Simulation summary

A (11-20) film of WN (about 7 Å thick, with Cr for the outermost W) was studied in DFT-PBE, where its computed band gap equals 0.00 eV.
a (001)-oriented monoclinic Ni3Pt2 surface (C2/m, No. 12) (film thickness 12.6 Å) was studied in PET-OMat-S (machine-learned potential), where its E_surf equals 2.14 J/m².
CuAu-ordered Ga2AsP (P-4m2) was studied in DFT (LDA), where its alloy formation enthalpy from the F-43m parent compounds GaP and GaAs equals 7.675 meV/atom.
Within DFT-PBE, the (100) surface of Ga2AlSb3 (I-4m2) (8.8 Å film) is found to have a VBM depth below vacuum of 4.67 eV.